Computed values

Calculations on PtNi$_2$CoHf$_2$Si$_4$ (space group Cm, #8) with PBE (remark: doubtful: it includes the strain energy of another functional's geometry) yield an enthalpy of mixing ΔH$_{mix}$ from the Cm end members Hf$_2$CoNi$_3$Si$_4$ and Hf$_2$CoPt$_3$Si$_4$ of -1.968 meV/atom.